Calculated properties

## RhNiZn2 in P4/mmm
PET-OMat-S (machine-learned potential) results
compression modulus: 159 GPa

## BaLiCuSi in R3m, #160
GGA-PBEsol results
compression modulus: 46 GPa

## ordered W0.5Mo0.5Al5 in P312, #149
PET-OMat-S (machine-learned potential) results
compression modulus: 143 GPa

## ZrNbSe4 in P2/m, #10
rVV10 results
compression modulus: 40 GPa

## VWCuPt in Pmmm, #47
HSE results
compression modulus: 247 GPa

## NbCo4Al in F-43m, #216
HSE results
compression modulus: 243 GPa

## BaNbP2O8 in C2/m
HSE results
compression modulus: 66 GPa

## TiNb3Al4 in Pm, #6
PET-OMAD-S (machine-learned potential) results
compression modulus: 132 GPa

## NaTlAu2Te2 in P-3m1, #164
GGA-PBEsol results
compression modulus: 38 GPa

## Mg4NiGa in I422, #97
GGA-PBEsol results
compression modulus: 61 GPa

## CSi9 in Imm2, #44
GGA-PBEsol results
compression modulus: 104 GPa

## SrAu2Al3 in P6/mmm, #191
HSE results
compression modulus: 85 GPa

## Ag2CdZrS4 in I-42m, #121
PET-MAD-S 1.6+D3(BJ) (machine-learned potential) results
compression modulus: 61 GPa

## SrPd7 in Fm-3m, #225
GGA-PBEsol results
compression modulus: 149 GPa

## TiCrMo in Imma, #74
HSE results
compression modulus: 219 GPa

## YCu2Al3 in P6/mmm, #191
AM05 results
compression modulus: 107 GPa

## W2RuNi in Pmm2, #25
GGA-PBEsol results
compression modulus: 306 GPa

## CsRb4AgO2Te in P4/mmm, #123
MACE-MPA-0 (machine-learned potential) results
compression modulus: 18 GPa

## TiAgIn in P63/mmc, #194
HSE results
compression modulus: 106 GPa

## Zn2Al2S2Se3 in P-3m1, #164
LDA results
compression modulus: 44 GPa

## Ta8ZrNb3 in C2/m
PET-OMAD-S (machine-learned potential) results
compression modulus: 157 GPa

## Co3PtGeSi3 in R3, #146
GGA-PBEsol results
compression modulus: 217 GPa

## CuNiBi2In8 in I4/mmm
MACE-MPA-0 (machine-learned potential) results
compression modulus: 42 GPa

## Ba2Bi2O2Te2S in C2/m, #12
GGA-PBEsol results
compression modulus: 42 GPa